With r²SCAN, we obtain for the (Hf_{Al}–Y_{Al}) defect complex in AlN (most favourable atomic arrangement for each defect charge) (remark: not checked against measurements) a charge-state +1 relaxation volume, Fermi level pinned to the valence band edge of 20.4 Å^3, a relaxation volume for q = +1, EF at the CBM of 27.2 Å^3, a gradient of formation energy against tensile biaxial strain, (001) plane, charge +1, p-type limit (EF at VBM) of -412 meV/%, a strain derivative of the defect formation energy for uniaxial stress along [100] (tensile strain positive), charge state +1, EF at the VBM, minimum over defect orientations of -148 meV/% and a max ∂E_form/∂ε for [100] uniaxial stress, tension positive, maximum taken over orientations, charge state q = +1, εF = VBM of -147 meV/%.

With DD-r²SCAN, we obtain for the (Cd_{Ga}–Mn_{Ga}) defect complex in GaN (most favourable atomic arrangement for each defect charge) (remark: not checked against measurements) a charge-state -1 relaxation volume, Fermi level pinned to the valence band edge of 9.9 Å^3, a relaxation volume for q = -1, EF at the CBM of 3.9 Å^3, a gradient of formation energy against tensile biaxial strain, (001) plane, charge -1, p-type limit (EF at VBM) of -206 meV/%, a strain derivative of the defect formation energy for uniaxial stress along [100] (tensile strain positive), charge state -1, EF at the VBM, minimum over defect orientations of -85 meV/% and a max ∂E_form/∂ε for [100] uniaxial stress, tension positive, maximum taken over orientations, charge state q = -1, εF = VBM of -61 meV/%.

With DD-r²SCAN, we obtain for Al on Si's site next to Cl on C's site in 4H-SiC (P63mc) (in its lowest form at each charge) (remark: not checked against measurements) a charge-state +2 relaxation volume, Fermi level pinned to the valence band edge of 12.4 Å^3, a relaxation volume for q = +2, EF at the CBM of 13.3 Å^3, a gradient of formation energy against tensile biaxial strain, (001) plane, charge +2, p-type limit (EF at VBM) of -462 meV/% and a rate of change of formation energy with axial tensile strain, stress applied along [100] only, charge +2, electron chemical potential at the valence band maximum of -184 meV/%.

Calculations on the (Ca_{Al}–v_{O}) defect complex in sapphire (Al₂O₃) (most favourable atomic arrangement for each defect charge) with HSE06 (remark: not checked against measurements) yield a charge-state +1 relaxation volume, Fermi level pinned to the valence band edge of 9.6 Å^3, a relaxation volume for q = +1, EF at the CBM of 17.8 Å^3, a gradient of formation energy against tensile biaxial strain, (001) plane, charge +1, p-type limit (EF at VBM) of -216 meV/%, a strain derivative of the defect formation energy for uniaxial stress along [100] (tensile strain positive), charge state +1, EF at the VBM, minimum over defect orientations of -116 meV/% and a max ∂E_form/∂ε for [100] uniaxial stress, tension positive, maximum taken over orientations, charge state q = +1, εF = VBM of -15 meV/%.

Calculations on the (S_{O}–Sn_{Hf}) defect complex in monoclinic HfO₂ (most favourable atomic arrangement for each defect charge) with DD-r²SCAN (remark: not checked against measurements) yield a charge-state -2 relaxation volume, Fermi level pinned to the valence band edge of 18.5 Å^3, a relaxation volume for q = -2, EF at the CBM of 16.0 Å^3, a gradient of formation energy against tensile biaxial strain, (001) plane, charge -2, p-type limit (EF at VBM) of -547 meV/% and a rate of change of formation energy with axial tensile strain, stress applied along [100] only, charge -2, electron chemical potential at the valence band maximum of -171 meV/%.